Relaxed structures from a DFT study of a free-standing (101) film of 8 cation layers cut from polar orthorhombic (Pca21) ZrO2; polar axis c, with 2 × (OH⁻ added on the positive face and H⁺ added on the negative face) per 37 Å² cell

They can include metastable forms, forms that only their symmetry keeps from distorting, and reference structures, such as a clean host or a free molecule. Many lattices were held, and may come from another functional. Learned potentials proposed many of the starting structures, and made any amorphous part.

A film (4 H, 34 O and 16 Zr atoms), relaxed in r2SCAN+rVV10:
54
Lattice="5.0622 0 0 0 7.3253 0 0 0 28.9" pbc="T T F"
O 0.455 5.927 7.021
H 4.548 5.949 7.014
H 4.193 1.678 7.223
O 1.978 2.261 7.804
O 4.48 1.183 7.996
Zr 1.333 4.152 8.144
O 2.621 5.824 8.114
Zr 1.338 0.222 8.255
O 4.558 4.01 8.815
O 2.686 0.402 9.844
Zr 3.67 2.286 9.815
O 0.339 6.734 9.779
O 2.244 3.939 9.943
Zr 3.617 5.726 10.013
O 0.394 2.075 10.608
O 4.531 4.641 11.499
O 2.25 5.809 11.648
Zr 1.307 0.431 11.671
O 2.758 2.068 11.723
Zr 1.284 3.803 11.933
O 4.524 0.066 12.365
O 0.518 2.472 13.259
Zr 3.699 5.752 13.386
O 2.773 3.799 13.518
O 2.224 0.123 13.565
Zr 3.701 1.811 13.68
O 0.524 5.179 13.858
O 4.541 0.462 15.042
Zr 1.364 3.829 15.219
O 2.84 5.516 15.333
O 2.291 1.841 15.381
Zr 1.366 7.214 15.513
O 4.546 3.169 15.64
O 0.541 5.574 16.534
Zr 3.781 1.838 16.965
O 2.306 3.57 17.176
Zr 3.757 5.208 17.227
O 2.815 7.155 17.251
O 0.533 0.998 17.4
O 4.671 3.564 18.29
Zr 1.447 7.237 18.885
O 2.82 1.7 18.956
Zr 1.394 3.351 19.085
O 2.378 5.236 19.055
O 4.725 6.23 19.12
O 0.506 1.628 20.084
Zr 3.725 5.417 20.643
Zr 3.73 1.485 20.755
O 2.442 7.14 20.785
O 0.584 4.457 20.903
O 3.088 3.377 21.095
H 0.864 3.958 21.677
H 0.515 7.015 21.886
O 4.607 7.038 21.879
